Calculated properties

At the DFT-PBEsol level, the (10-11) surface plane of SnPd2Ti2 (R-3m, #166) (7.4 Å thick layer) shows a magnetization M of 0.25 μB per atom. At the PET-MAD-S 1.6 (machine-learned potential) level, the point defect Cl_Ge in hexagonal-diamond Ge (1 out of 36) shows a ΔE_sub of 1.75 eV. According to r²SCAN+D3(BJ), a sheet of In3GaSe2S2 (Pm) (1 layer) has a formation energy of -0.64 eV atom⁻¹. According to DFT-PBEsol, GaHf5 (Cmmm, #65) has a θ_D from elastic constants of 224.2 K. According to PET-OMat-S (machine-learned potential), the point defect Ca_Pd in PdTa (P4/nmm, #129) (1 out of 16) has a ΔE_sub of 2.74 eV. According to DFT-HSE06, the (110) surface plane of Ag4Au (I4/m, #87) (9.1 Å thick layer) has a D(E) averaged from about 0.2 eV below to about 0.2 eV above E_F of 0.237 states/eV per atom. According to DFT-r2SCAN, ZnTa2SO5 (Pm) (far pair) has a calculated largest spacing between adjacent energy levels near the Fermi level of 2.488 eV and a calculated HOMO-LUMO energy gap ΔE_HL of 2.488 eV. According to DFT-r2SCAN, Sn2Ag2Si3GeTe8 (C2/m, #12) has a calculated density of 6.413 g/cc, a mean nearest-neighbour (NN) spacing of 2.929 Å, a lattice parameter a of 14.47 Å, a b of 8.356 Å, a c lattice constant of 8.489 Å and an interaxial angle β in the conventional cell of 124.6 deg.